DFT results

compound & method & remark & result \\
\hline
AgScO$_2$ (01$\bar{1}$2) with a rhombohedral CuAlO$_2$ (01$\bar{1}$2) overlayer & r2SCAN+rVV10 & - & work of separation (WoS) 1.06 J/m^2; minimum atom–atom distance between film and substrate 1.86 Å; interface dipole Δ 0.777 eV \\
monoclinic HfO$_2$ (10$\bar{1}$) with a TiSi (210) overlayer, coincidence cell 2 & r2SCAN+rVV10 & this method failed a lab check: work of separation & work of separation (WoS) 1.24 J/m^2 \\
CdF$_2$ (111) with an Ag (111) overlayer, coincidence cell 2 & r2SCAN+rVV10 & this method failed a lab check: work of separation & work of separation (WoS) 0.734 J/m^2 \\
P41212 SiO2(101) on R-3m CdCl2(0001) & r2SCAN+rVV10 & - & work of separation (WoS) 1.08 J/m^2; minimum atom–atom distance between film and substrate 2.04 Å; interface dipole Δ 3.25 eV \\